Calculated properties

According to EAM (force field), an Au$_{2}$Cu(0001) slab [P$\bar{3}$m1, #164] (13.4 Å film) has a surface energy of 1.19 J/m².